DFT results

- Zr2CSb (space group P63/mmc), (10-11) surface: r2SCAN surface energy σ 1.48 J m⁻²
- TiCuSiAs (space group P4/nmm), (111) surface: PBEsol surface energy σ 1.50 J m⁻²
- Zn2MgTe3 (space group Imm2), (132) face: r2SCAN surface energy σ 0.33 J m⁻²
- Cu3YCa (space group Cmcm), (010) face: r2SCAN surface energy σ 0.47 J m⁻²